isolated AlN(10-10) slab of 6 cation planes built from the P6_3mc wurtzite phase, 3×2 cell, bare, 1 Lu_Al per 92 Å² cell, dopants in the middle layers by one-shot HSE06 on r²SCAN+rVV10 orbitals and geometries (remark: not checked against measurements) → solution energy (taking up rock-salt LuN and giving off wurtzite AlN) 1.705 eV per Lu